Simulation summary

We ran r2SCAN on Na incorporated on the Hf sublattice in tetragonal HfO₂ and found that its net atomic charge of Na from Bader analysis, defect charge state -1 is 0.88 e and its net atomic charge of Na from Bader analysis, defect charge state -3 is 0.88 e.